Simulation summary

Formula & Space group & Case & Method & Remark & Result \\
\hline
Ir2RhCu & I-4m2 & on the lattice of Ir2RhPt & DFT (r2SCAN) & - & mean distance to the nearest neighbour 2.722 Å; mean distance from the Cu site to its 12 nearest neighbours 2.725 Å \\
barium vanadium nickel arsenide BaVNiAs2 & I-4m2, No. 119 & - & SevenNet-0 (machine-learned potential) & - & elastic constant C44 20.43 GPa; Poisson's ratio (Hill average) 0.353; longitudinal speed of sound in a polycrystal 3.462 km/s; transverse speed of sound in a polycrystal 1.649 km/s; elastic Debye temperature 199.1 K \\
intermetallic Ca4Ga2Al & R-3m, No. 166 & - & DFT (r2SCAN) & - & lattice constant a 5.156 Å; lattice constant c 25.33 Å; density 2.791 g/cm³; mean distance to the nearest neighbour 3.146 Å \\
LiNO3 & R-3c, No. 167 & - & HSEsol & - & volume 9 Å³ per atom \\
MgB2GeN4 & I-42m & at 8 GPa & DFT (r2SCAN) & - & change in volume -2.974 % \\
lanthanum palladium zinc germanide LaPdZnGe2 & I-4m2, No. 119 & -1% biaxial strain in the (110) plane & BEEF-vdW & - & volume 20 Å³ per atom \\
barium strontium tantalum sulfide Ba3SrTa2S9 & P-3m1, No. 164 & - & DFT-PBEsol & - & electron effective mass 0.29 electron masses \\
WSTe & P-3m1, No. 164 & +2.4% biaxial strain in the (0001) plane & rev-vdW-DF2 & - & energy relative to the unstrained cell 14.62 meV/atom; mean in-plane stress, positive in tension 4.588 GPa \\
CaLaZr2O6 & R32 & on the lattice of CaLaTi2O6 & hybrid DFT (HSE06) & - & theoretical band gap 0.0 eV \\
intermetallic Hf2NbMo3 & R-3m, No. 166 & - & HSEsol+SOC & - & theoretical band gap 0.0 eV \\
Mg2Cd3Se3Te2 & R3m, No. 160 & - & hybrid DFT (HSE06) & - & lowest optical phonon at the zone centre (negative if imaginary) 24.23 cm⁻¹ \\
Cd2InPN4 & Pmn21, No. 31 & - & DFT (r2SCAN) & - & hole mass (harmonic mean over directions) 1.089 m_e \\
Sn2PbSi5 & P-42m & - & HISS & - & theoretical smallest direct gap 0.748 eV; shear modulus (Hill average) 50.07 GPa; Young's modulus (Hill average) 122.6 GPa; elastic constant C11 123.5 GPa; elastic constant C12 48.83 GPa; elastic constant C13 49.76 GPa \\
Cs2PoBr5Cl & I4mm, No. 107 & - & r2SCAN+rVV10 & doubtful: it includes the strain energy of another functional's geometry & energy of mixing from Cs2PoBr6 and Cs2PoCl6 in the Fm-3m structure 2.983 meV/atom \\
scandium indium sulfide ScInS3 & R3c, No. 161 & - & DFT (r2SCAN) & - & lowest optical phonon at the zone centre (negative if imaginary) 79.85 cm⁻¹; mean electronic relative permittivity 7.672; long-wavelength refractive index (mean over directions) 2.770; birefringence (extraordinary less ordinary index) -0.020 \\
GaVO4 & Cmcm & - & PBEsol+DMFT & - & largest lasting moment of a d shell in the paramagnet 0.057 μB; largest instantaneous moment of a d shell 1.474 μB \\
intermetallic TiV2 & I4/mmm, No. 139 & - & DFT-PBEsol & without LO-TO splitting & highest zone-center phonon 268 cm⁻¹ \\
Nb3Au2 & I4/mmm & - & MACE-MPA-0 (machine-learned potential) & without LO-TO splitting & highest zone-center phonon 197 cm⁻¹ \\
Zr4AlAsN2 & P-6m2, No. 187 & on the lattice of Ti4AlAsN2 & hybrid DFT (HSE06) & - & theoretical band gap 0.0 eV \\
D03 Fe3Ga & Fm-3m, No. 225 & - & DFT-PBEsol & without LO-TO splitting & highest zone-center phonon 286 cm⁻¹ \\
Cs2AgPBr6 & Fm-3m, No. 225 & - & HSEsol & - & theoretical band gap 1.2 eV \\
Rb6OTe2 & Fm-3m, No. 225 & - & r2SCAN+D3(BJ)-ATM & without LO-TO splitting & highest zone-center phonon 299 cm⁻¹ \\
silver copper titanium selenide Ag2Cu2TiSe4 & I-42m, No. 121 & on the lattice of Ag2Cu2TiS4 & hybrid DFT (HSE06) & - & theoretical band gap 2.1 eV \\
RbLiGeF6 & P312, No. 149 & - & DFT (r2SCAN) & without LO-TO splitting & highest zone-center phonon 612 cm⁻¹ \\